Simulation summary

We ran r2SCAN on Nb<sub>9</sub>Mo (P4/mmm) and found that its density is 8.759 g/cm3, its average distance from each atom to its closest neighbor is 2.830 Å, its lattice constant a is 3.271 Å, its c-axis lattice parameter is 16.51 Å and its mean distance between the molybdenum site and the 8 closest atoms is 2.798 Å.

We ran r2SCAN on PbNiCl<sub>6</sub> (R-3) and found that its density is 4.113 g/cm3, its average distance from each atom to its closest neighbor is 2.316 Å, its lattice constant a is 6.190 Å, its c-axis lattice parameter is 17.47 Å and its mean distance between the chlorine site and the 2 closest atoms is 2.571 Å.

When TlLuSe<sub>2</sub> (R-3m) is calculated with r2SCAN, the density is 7.941 g/cm3, the average distance from each atom to its closest neighbor is 2.948 Å, the lattice constant a is 4.089 Å, the c-axis lattice parameter is 23.28 Å and the mean distance between the lutetium site and the 6 closest atoms is 2.826 Å. As measured, it has a = 4.11, c = 23.22 Å (α-NaFeO2 type).

When NiAuAgSb (P3m1) is calculated with PBEsol, the density is 11.54 g/cm3, the average distance from each atom to its closest neighbor is 2.634 Å, the lattice constant a is 3.068 Å and the mean distance between the antimony site and the 3 closest atoms is 2.527 Å.

We ran PBEsol on AlZnSbSe (R3m) and found that its density is 4.687 g/cm3, its average distance from each atom to its closest neighbor is 2.508 Å, its lattice constant a is 4.209 Å, its c-axis lattice parameter is 20.31 Å and its mean distance between the zinc site and the 4 closest atoms is 2.564 Å.

When Ni<sub>2</sub>VSi<sub>2</sub> (I4/mmm) is calculated with r2SCAN, the density is 6.086 g/cm3, the average distance from each atom to its closest neighbor is 2.332 Å, the lattice constant a is 3.466 Å, the c-axis lattice parameter is 10.20 Å and the mean distance between the vanadium site and the 16 closest atoms is 2.891 Å.

We ran HSE06 on Sr<sub>5</sub>Se<sub>2</sub>S<sub>2</sub>Te (Immm) and found that its density is 4.236 g/cm3, its average distance from each atom to its closest neighbor is 3.074 Å, its lattice constant a is 4.422 Å, its b-axis length is 6.301 Å, its c-axis lattice parameter is 22.16 Å and its mean distance between the strontium site and the 6 closest atoms is 3.139 Å.

When HgCu<sub>2</sub>Sc<sub>3</sub> (P4/mmm) is calculated with r2SCAN, the density is 6.955 g/cm3, the average distance from each atom to its closest neighbor is 2.847 Å, the lattice constant a is 3.284 Å, the c-axis lattice parameter is 10.24 Å and the mean distance between the mercury site and the 8 closest atoms is 3.028 Å.